DFT results

crystal & case & functional & remark & calculated gap between occupied and unoccupied bands of the doped supercell at the sampled k-points [eV] \\
\hline
chlorine-doped GaAs (F-43m) with a dopant concentration of 6.9×10²⁰ atoms/cm³ (3.12% of the arsenic replaced) & periodic array of neutral dopants, at the undoped r2SCAN lattice, site symmetry mm2, no spin-orbit coupling & r2SCAN & not checked against measurements; other states lie between the host-like edges & 0.954 \\
α-Ga$_2$O$_3$ (R-3c) with a 6.25% Nb fraction on the Ga sublattice (2.6×10²¹ cm⁻³) & periodic array of neutral dopants, at the undoped r2SCAN lattice, no spin-orbit coupling & HSE06 on r2SCAN geometries & not checked against measurements; other states lie between the host-like edges & 0.640 \\
AlAs (F-43m) with Ge on 3.12% of the Al sites (6.8×10²⁰ cm⁻³) & periodic array of neutral dopants, at the undoped r2SCAN lattice, no spin-orbit coupling & LAK on r2SCAN geometries & not checked against measurements; other states lie between the host-like edges & 0.026 \\
diamond-structure Ge (Fd-3m) in which O replaces 0.781% of the atoms (N_O = 3.4×10²⁰ cm⁻³) & periodic array of neutral dopants, at the undoped r2SCAN lattice, site symmetry mm2, no spin-orbit coupling, conduction band edge taken at L & r2SCAN & not checked against measurements; another form is close in energy, and other methods may prefer it; a negative gap means that bands overlap; its carriers are neither clearly free nor bound & -0.079 \\